According to r²SCAN, In3Ni3Rh3ScY2 (space group Imm2) ((010)-plane biaxial strain: +1%, cell clamped out of plane) has an average nearest-neighbor distance of 2.752 Å, a min. Rh–1NN distance of 2.693 Å and a maximum first-shell Rh–neighbour separation r_max of 3.458 Å.